Computed values

## vacancy-ordered double perovskite Cs2SnCl6 (Fm-3m)
revTPSS results
calculated minimum vertical band gap: 2.997 eV
measured: band gap = 3.9 eV (vacancy-ordered double perovskite)